Computed values

Crystal & Space group & System & Method & Remark & Result \\
\hline
Sb$_2$GaN$_2$As & P3m1 & - & HSEsol & doubtful & CBM effective mass 0.49 m0 \\
Y$_2$AgSn & P4/mmm & - & revTPSS & - & DOS within ~0.2 eV of E$_F$ 0.965 states/eV per atom; mean Fermi velocity ⟨v$_F$⟩ 2.684 10⁵ m/s \\
Al2Te5 & I4/m & - & DFT (PBEsol) & - & ⟨ε$_∞$⟩ 14.12; directionally averaged long-wavelength refractive index 3.757 \\
BaAgIn$_2$ & R3m & - & MS0 & - & V/N 30.7 Å^3/atom \\
AuRhO$_2$ & P6$_3$/mmc & - & PET-MAD-S 1.6 (machine-learned potential) & - & G$_{VRH}$ 57.55 GPa; Young's modulus E in the Hill approximation 156.5 GPa; C11 252.9 GPa; C12 115.2 GPa; C13 148.7 GPa; C33 397.6 GPa \\
Sc3Mn2Zn & P4/mmm & - & DFT (r2SCAN) & - & DOS within ~0.2 eV of E$_F$ 0.951 states/eV per atom; spin polarisation of the electronic states near the Fermi level -32.54 %; highest spin magnetic moment among all atomic sites 3.960 μ_B \\
ScMn$_5$ & F-43m & - & PBEsol+SOC & not the ground state & DOS within ~0.2 eV of E$_F$ 2.479 states/eV per atom; highest spin magnetic moment among all atomic sites 3.825 μ_B; maximum absolute m$_{orb}$ over all atomic sites 0.013 μ_B \\
CdSnTeO$_6$ & P312 & - & MS0 & - & formation enthalpy -1.42 eV atom⁻¹ \\
Mg$_2$ZrS$_3$O & Cm & - & DFT (PBEsol) & - & hole conductivity effective mass (directional harmonic mean) 0.630 m0; G$_{VRH}$ 20.35 GPa; Young's modulus E in the Hill approximation 48.33 GPa; ω$_{max}$(Γ) of the simulation cell 527.7 cm-1; Poisson's ratio from the Hill-averaged bulk and shear moduli 0.188; longitudinal wave speed c$_L$ in a polycrystal 4.286 km/s \\
PtNi$_3$Se$_6$ & R3 & - & hybrid DFT (HSE06) & - & DOS within ~0.2 eV of E$_F$ 0.417 states/eV per atom \\
Cu$_2$Ni$_4$Sn$_3$Sb$_3$ & R32 & - & TPSS & doubtful: it includes the strain energy of another functional's geometry & formation enthalpy -0.19 eV atom⁻¹ \\
BaPtZn & P6$_3$/mmc & +1% uniaxial strain along [11-20] & DFT (r2SCAN) & - & V/N 26.1 Å^3/atom \\
CdHg$_2$Te$_3$ & Cmc2$_1$ & - & Stillinger-Weber (force field) & without LO-TO splitting & highest-frequency Γ mode without LO–TO splitting 192 cm-1 \\
Al$_6$MoWCo$_4$ & I4/mmm & - & DFT-LDA & - & DOS within ~0.4 eV of E$_F$ 0.674 states/eV per atom; highest spin magnetic moment among all atomic sites 0.000 μ_B \\
Rb$_3$CuI$_2$ & Immm & - & hybrid DFT (HSE06) & without LO-TO splitting & highest-frequency Γ mode without LO–TO splitting 74 cm-1 \\
MgYCu2 & P63/mmc & - & hybrid DFT (HSE06) & doubtful: it includes the strain energy of another functional's geometry & formation enthalpy -0.22 eV atom⁻¹ \\